Calculated properties

1. SiBiTe3 (R-3): PBEsol+D3(BJ) formation energy per atom -0.2 eV/atom